Formula	System	Method	Remark	Ez in the film (+z along the out-of-plane polarization) [MV/cm]
shorted capacitor of polar (Pca21) Hf0.5Zr0.5O2 (001) on Ti-ended TiN(111) and under Ir(111)	8 cation planes thick, ordered alloy, rock-salt TiN and fcc Ir strained to fit the film, abrupt single-domain model, polarization counted from cubic fluorite, polarized away from the top interface	PBEsol on r2SCAN+rVV10 geometries	not checked against measurements; the top electrode is strained by up to 6.9%; the film became distorted at an interface	-8.1